With GW (G0W0 from r²SCAN), we obtain for a Pd substitutional on Y (PdY) in β-Y2Si2O7 (1 in 6) (remark: doubtful) a calculated largest spacing between adjacent energy levels near the Fermi level of 2.865 eV.

Calculations on a neutral N interstitial defect (N_{i}) in tetragonal Y2IrGa in P4/mmm (32-atom cell, from the pure elements) with TM (remark: doubtful: it includes the strain energy of another functional's geometry) yield a defect formation enthalpy ΔH_f of -1.71 eV.

Calculations on tetragonal Nb8Ru in I4/mmm with r²SCAN yield an a-axis lattice constant of 9.794 angstrom, a unit cell dimension c of 3.266 angstrom, a crystal density of 8.950 g cm⁻³, an average nearest-neighbor distance of 2.795 angstrom and a separation of the closest pair of atoms of 2.782 angstrom.

With LDA, we obtain for the (010) surface of FeSbSe in P21/c (12.1 Å film) a calculated energy band gap of 0.17 eV.

With HSE, we obtain for the (111) surface of MoZn3 in Pm-3m (8.8 Å film) a calculated energy band gap of 0.00 eV.

Calculations on a neutral Mo vacancy (VMo) (site 4 of 4) in orthorhombic TiNbMo6 in Amm2 (32-atom cell, from the pure elements) with r²SCAN+SOC (remark: doubtful: it includes the strain energy of another functional's geometry) yield a defect formation enthalpy ΔH_f of 3.33 eV.

With r²SCAN+D3(BJ), we obtain for orthorhombic Y5ScRh3Pd3 in Imm2 (remark: doubtful: it includes the strain energy of another functional's geometry) an E_form of -0.91 eV per atom.

With PET-OMAD-S (machine-learned potential), we obtain for monoclinic In2AlP2Sb in Cm a cell volume per atom of 26.3 Å³/atom.